## surface-bound PH3 on silicon-terminated CoSi2(111)
detailed balance with unit sticking on RPBE//rev-vdW-DF2 results
remark: the same calculation in rev-vdW-DF2 missed its lab check on binding energies
common logarithm of the desorption rate coefficient k_des in s⁻¹ at 200 °C: 9.7
common logarithm of the desorption rate coefficient k_des in s⁻¹ at 300 °C: 10.9
common logarithm of the desorption rate coefficient k_des in s⁻¹ at 400 °C: 11.7

## SiI2 adsorbed on Si-terminated ZrSi2(021) (axes c < a < b)
detailed balance with unit sticking on RPBE//rev-vdW-DF2 results
remark: the same calculation in rev-vdW-DF2 missed its lab check on binding energies
common logarithm of the desorption rate coefficient k_des in s⁻¹ at 200 °C: 1.2
common logarithm of the desorption rate coefficient k_des in s⁻¹ at 300 °C: 3.9
common logarithm of the desorption rate coefficient k_des in s⁻¹ at 400 °C: 5.8

## CO/Rh(111) adsorption system
detailed balance with unit sticking on RPBE//rev-vdW-DF2 results
remark: the same calculation in rev-vdW-DF2 missed its lab check on binding energies
common logarithm of the desorption rate coefficient k_des in s⁻¹ at 200 °C: -0.2
common logarithm of the desorption rate coefficient k_des in s⁻¹ at 300 °C: 2.6
common logarithm of the desorption rate coefficient k_des in s⁻¹ at 400 °C: 4.6

## CH2CH2CH2CH2CHCH ring adsorbed on N/Ti-terminated TiN(100)
detailed balance with unit sticking on r2SCAN+rVV10//rev-vdW-DF2 results
remark: the same calculation in rev-vdW-DF2 missed its lab check on binding energies
common logarithm of the desorption rate coefficient k_des in s⁻¹ at 200 °C: 8.5
common logarithm of the desorption rate coefficient k_des in s⁻¹ at 300 °C: 9.8
common logarithm of the desorption rate coefficient k_des in s⁻¹ at 400 °C: 10.7

## MoCl5 adsorbed on the Si-terminated (112) surface of tetragonal MoSi2
detailed balance with unit sticking on optB88-vdW//rev-vdW-DF2 results
remark: the same calculation in rev-vdW-DF2 missed its lab check on binding energies; some starts fell apart, so it may be short-lived
common logarithm of the desorption rate coefficient k_des in s⁻¹ at 200 °C: -17.4
common logarithm of the desorption rate coefficient k_des in s⁻¹ at 300 °C: -11.2
common logarithm of the desorption rate coefficient k_des in s⁻¹ at 400 °C: -6.9

## ZnF2/Ir(111) adsorption system
detailed balance with unit sticking on rev-vdW-DF2 results
remark: this method missed its lab check on binding energies
common logarithm of the desorption rate coefficient k_des in s⁻¹ at 200 °C: 1.0
common logarithm of the desorption rate coefficient k_des in s⁻¹ at 300 °C: 3.3
common logarithm of the desorption rate coefficient k_des in s⁻¹ at 400 °C: 5.0

## TaI4 adsorbate on an ε-TaN(10-11) slab with N termination
detailed balance with unit sticking on optB88-vdW//rev-vdW-DF2 results
remark: the same calculation in rev-vdW-DF2 missed its lab check on binding energies; some starts fell apart, so it may be short-lived
common logarithm of the desorption rate coefficient k_des in s⁻¹ at 200 °C: -39.4
common logarithm of the desorption rate coefficient k_des in s⁻¹ at 300 °C: -29.4
common logarithm of the desorption rate coefficient k_des in s⁻¹ at 400 °C: -22.4

## surface-bound CH3CHCH2 on silicon-terminated NbSi2(10-12)
detailed balance with unit sticking on optB88-vdW//rev-vdW-DF2 results
remark: the same calculation in rev-vdW-DF2 missed its lab check on binding energies
common logarithm of the desorption rate coefficient k_des in s⁻¹ at 200 °C: 7.3
common logarithm of the desorption rate coefficient k_des in s⁻¹ at 300 °C: 9.1
common logarithm of the desorption rate coefficient k_des in s⁻¹ at 400 °C: 10.4

## Al(CH3CH(CH2)CH3)2(CH3) adsorbed on Al-terminated Al3Ta(110)
detailed balance with unit sticking on rev-vdW-DF2 results
remark: this method missed its lab check on binding energies; a bond is so stretched that an adsorbate may be little more than its pieces
common logarithm of the desorption rate coefficient k_des in s⁻¹ at 200 °C: 4.3
common logarithm of the desorption rate coefficient k_des in s⁻¹ at 300 °C: 6.9
common logarithm of the desorption rate coefficient k_des in s⁻¹ at 400 °C: 8.8

## MoI4/Mo(321) adsorption system
detailed balance with unit sticking on r2SCAN+rVV10//rev-vdW-DF2 results
remark: the same calculation in rev-vdW-DF2 missed its lab check on binding energies; some starts fell apart, so it may be short-lived
common logarithm of the desorption rate coefficient k_des in s⁻¹ at 200 °C: -57.4
common logarithm of the desorption rate coefficient k_des in s⁻¹ at 300 °C: -44.2
common logarithm of the desorption rate coefficient k_des in s⁻¹ at 400 °C: -34.9

## AlH2(CH3CH(CH3)O) adsorbed on Al-terminated γ-TiAl(110)
detailed balance with unit sticking on optB88-vdW//rev-vdW-DF2 results
remark: the same calculation in rev-vdW-DF2 missed its lab check on binding energies; some starts fell apart, so it may be short-lived
common logarithm of the desorption rate coefficient k_des in s⁻¹ at 200 °C: -6.3
common logarithm of the desorption rate coefficient k_des in s⁻¹ at 300 °C: -2.0
common logarithm of the desorption rate coefficient k_des in s⁻¹ at 400 °C: 0.9

## CH2CHOH/Ru(0001) adsorption system
detailed balance with unit sticking on r2SCAN+rVV10//rev-vdW-DF2 results
remark: the same calculation in rev-vdW-DF2 missed its lab check on binding energies
common logarithm of the desorption rate coefficient k_des in s⁻¹ at 200 °C: -1.5
common logarithm of the desorption rate coefficient k_des in s⁻¹ at 300 °C: 1.9
common logarithm of the desorption rate coefficient k_des in s⁻¹ at 400 °C: 4.2

## cyclo[CH2CH2CH2CHCH] adsorbed on Ni/Si-terminated NiSi(010) (axes b < a < c)
detailed balance with unit sticking on r2SCAN+rVV10//rev-vdW-DF2 results
remark: the same calculation in rev-vdW-DF2 missed its lab check on binding energies
common logarithm of the desorption rate coefficient k_des in s⁻¹ at 200 °C: -5.8
common logarithm of the desorption rate coefficient k_des in s⁻¹ at 300 °C: -1.6
common logarithm of the desorption rate coefficient k_des in s⁻¹ at 400 °C: 1.3

## SiBr2Cl2 adsorbed on Si-terminated C54-TiSi2(111)
detailed balance with unit sticking on rev-vdW-DF2 results
remark: this method missed its lab check on binding energies
common logarithm of the desorption rate coefficient k_des in s⁻¹ at 200 °C: 12.9
common logarithm of the desorption rate coefficient k_des in s⁻¹ at 300 °C: 13.5
common logarithm of the desorption rate coefficient k_des in s⁻¹ at 400 °C: 13.9

## SiI3CH3/Cu(111) adsorption system
detailed balance with unit sticking on rev-vdW-DF2 results
remark: this method missed its lab check on binding energies
common logarithm of the desorption rate coefficient k_des in s⁻¹ at 200 °C: 8.3
common logarithm of the desorption rate coefficient k_des in s⁻¹ at 300 °C: 9.7
common logarithm of the desorption rate coefficient k_des in s⁻¹ at 400 °C: 10.7

## CO adsorbed on Al-terminated Al3Ti(110)
detailed balance with unit sticking on optB88-vdW//rev-vdW-DF2 results
remark: the same calculation in rev-vdW-DF2 missed its lab check on binding energies
common logarithm of the desorption rate coefficient k_des in s⁻¹ at 200 °C: 3.2
common logarithm of the desorption rate coefficient k_des in s⁻¹ at 300 °C: 5.4
common logarithm of the desorption rate coefficient k_des in s⁻¹ at 400 °C: 6.8

## atomic I adsorbed on Al-terminated RuAl(100)
detailed balance with unit sticking on optB88-vdW//rev-vdW-DF2 results
remark: the same calculation in rev-vdW-DF2 missed its lab check on binding energies
common logarithm of the desorption rate coefficient k_des in s⁻¹ at 200 °C: -19.3
common logarithm of the desorption rate coefficient k_des in s⁻¹ at 300 °C: -13.5
common logarithm of the desorption rate coefficient k_des in s⁻¹ at 400 °C: -9.5

## CH3C(CH2)OH adsorbed on Si-terminated MnP-type RhSi(011) (axes b < a < c)
detailed balance with unit sticking on r2SCAN+rVV10//rev-vdW-DF2 results
remark: the same calculation in rev-vdW-DF2 missed its lab check on binding energies
common logarithm of the desorption rate coefficient k_des in s⁻¹ at 200 °C: 3.8
common logarithm of the desorption rate coefficient k_des in s⁻¹ at 300 °C: 6.1
common logarithm of the desorption rate coefficient k_des in s⁻¹ at 400 °C: 7.6

## CHCCHO adsorbed on Co(0001)
detailed balance with unit sticking on r2SCAN+rVV10//rev-vdW-DF2 results
remark: the same calculation in rev-vdW-DF2 missed its lab check on binding energies
common logarithm of the desorption rate coefficient k_des in s⁻¹ at 200 °C: -20.4
common logarithm of the desorption rate coefficient k_des in s⁻¹ at 300 °C: -13.6
common logarithm of the desorption rate coefficient k_des in s⁻¹ at 400 °C: -8.8

## surface-bound CH2NH on silicon-terminated NiSi2(111)
detailed balance with unit sticking on optB88-vdW//rev-vdW-DF2 results
remark: the same calculation in rev-vdW-DF2 missed its lab check on binding energies
common logarithm of the desorption rate coefficient k_des in s⁻¹ at 200 °C: 2.7
common logarithm of the desorption rate coefficient k_des in s⁻¹ at 300 °C: 5.3
common logarithm of the desorption rate coefficient k_des in s⁻¹ at 400 °C: 7.0

## Al(CH3)2Cl adsorbed on the Al/Ni-terminated NiAl(110) surface
detailed balance with unit sticking on rev-vdW-DF2 results
remark: this method missed its lab check on binding energies
common logarithm of the desorption rate coefficient k_des in s⁻¹ at 200 °C: 5.7
common logarithm of the desorption rate coefficient k_des in s⁻¹ at 300 °C: 7.7
common logarithm of the desorption rate coefficient k_des in s⁻¹ at 400 °C: 9.0

## Al(N(CH3)2)(C2H5)2 adspecies on the (111) surface of Al/Sc-terminated Al3Sc
detailed balance with unit sticking on r2SCAN+rVV10//rev-vdW-DF2 results
remark: the same calculation in rev-vdW-DF2 missed its lab check on binding energies
common logarithm of the desorption rate coefficient k_des in s⁻¹ at 200 °C: -0.7
common logarithm of the desorption rate coefficient k_des in s⁻¹ at 300 °C: 2.8
common logarithm of the desorption rate coefficient k_des in s⁻¹ at 400 °C: 5.3

## SiO adsorbed on Si-terminated PtSi(011) (axes b < a < c)
detailed balance with unit sticking on rev-vdW-DF2 results
remark: this method missed its lab check on binding energies
common logarithm of the desorption rate coefficient k_des in s⁻¹ at 200 °C: -10.6
common logarithm of the desorption rate coefficient k_des in s⁻¹ at 300 °C: -5.9
common logarithm of the desorption rate coefficient k_des in s⁻¹ at 400 °C: -2.6

## SiHBr3 adsorbed on Si-terminated TaSi2(10-12)
detailed balance with unit sticking on optB88-vdW//rev-vdW-DF2 results
remark: the same calculation in rev-vdW-DF2 missed its lab check on binding energies
common logarithm of the desorption rate coefficient k_des in s⁻¹ at 200 °C: 10.9
common logarithm of the desorption rate coefficient k_des in s⁻¹ at 300 °C: 11.8
common logarithm of the desorption rate coefficient k_des in s⁻¹ at 400 °C: 12.4